| Formula | Symmetry | System | Functional | Electron affinity [eV] |
|---|---|---|---|---|
| (112) AgBiF$_4$ surface | I4$_1$/amd | outermost layer F, subsurface F and AgBi, from the bulk band edges | HSE06 hybrid DFT | 2.80 |
| Zn(BF4)2 | C2/c | (110) surface, ending in F over B, from the bulk band edges | HSE06 hybrid DFT | 3.18 |